Calculated properties

hexagonal HfAgZn (space group P6̄m2); LAK; N(E) within ~0.2 eV of E_F 0.629 states/eV per atom; average Fermi velocity 4.794 10⁵ m/s
tetragonal LaCuBN (space group P4/nmm); mBEEF; N(E) within ~0.2 eV of E_F 0.416 states/eV per atom
FeCd2 (space group Cmcm), on the lattice of FeZn2; r²SCAN; N(E) within ~0.2 eV of E_F 0.318 states/eV per atom; DOS spin polarization near E_F -22.90 %; maximum atom-resolved spin moment 2.546 μB
Ga (space group Cmcm); DFT-LDA; N(E) within ~0.2 eV of E_F 0.355 states/eV per atom; average Fermi velocity 13.94 10⁵ m/s
HfNb2N (space group P4/nmm); OFR2 (remark: doubtful: the average over energy may be far from the value at the Fermi level itself, and can even change the other way); N(E) within ~0.2 eV of E_F 0.808 states/eV per atom
rhombohedral LiVO₂ (space group R3̄m); GGA-PBEsol; N(E) within ~0.2 eV of E_F 0.528 states/eV per atom; average Fermi velocity 2.862 10⁵ m/s
CaGa2Si2 (space group P63/mmc), on the lattice of CaAl2Si2; HISS (remark: doubtful); N(E) within ~0.2 eV of E_F 0.157 states/eV per atom
hexagonal ZrAgSn (space group P6₃mc); r²SCAN; N(E) within ~0.2 eV of E_F 0.315 states/eV per atom; free-carrier plasma energy averaged over all directions 2.830 eV; intraband plasma frequency ω_p (E ∥ ab) 1.790 eV; Drude ħω_p (c-axis component) 4.198 eV; direction-averaged ρλ 28.43 10⁻¹⁶ Ω m²; ab-plane ρ × λ 69.41 10⁻¹⁶ Ω m²
TiVMoRu (space group F-43m), on the lattice of TiVMoCo; HSE; N(E) within ~0.2 eV of E_F 0.638 states/eV per atom; average Fermi velocity 4.968 10⁵ m/s
ScRhCuSi (space group F-43m), on the lattice of ScRhCuAl; optB88-vdW; N(E) within ~0.2 eV of E_F 0.566 states/eV per atom; average Fermi velocity 4.202 10⁵ m/s
tetragonal Hf₂GaBi₃ (space group P4̄m2), -4.5% biaxial strain in the (001) plane, other dimensions held; HSE; N(E) within ~0.2 eV of E_F 0.288 states/eV per atom; total energy per atom referenced to zero strain 73.49 meV atom⁻¹; avg. in-plane stress (+ = tension) -12.38 GPa
Hf4N2AsTe (space group P-6m2), on the lattice of Hf4C2AsTe; r²SCAN+D3(BJ); N(E) within ~0.2 eV of E_F 0.395 states/eV per atom